First-principles data

1. interstitial O in amorphous Ga-Zn oxide (Ga:Zn = 1:5): HSE06 hybrid DFT (remark: a learned potential made the glass; not checked against measurements; it may sooner change its charge at some sites; a lower hop is often missed) standard deviation over sites of the lowest single-hop barrier (charge -2, the spare oxide ion moves on) 0.27 eV